DFT results

Compound  Case  Method  (1-/0) level relative to the valence band maximum [eV]  (2-/1-) level relative to the valence band maximum [eV]  (3-/2-) level relative to the valence band maximum [eV]
monoclinic hafnia  Al–Ti defect pair (Al_Hf–Ti_Hf)  PBE0  1.25  4.37  5.78